(101) surface of α-cristobalite SiO$_{2}$ with a single-silanol density of 4.9 nm⁻², N atom (in C4H12NSi; bonded to 2 C and Si; accepting an H bond from O) of the adsorbed product of the step O-H* + SiH2(NEt2)2 → O-SiH2(NEt2)* + HNEt2, coverage 0.61 per nm² / r²SCAN on r²SCAN+rVV10 geometries (remark: the product may have lower forms) / Bader effective charge of nitrogen in the ground state: -1.51 e / net Bader charge of the core-ionized nitrogen atom, core-hole charge included: -1.33 e / Bader electron gain ΔN of the adsorbate in response to core ionization (overestimates the transferred charge): 0.13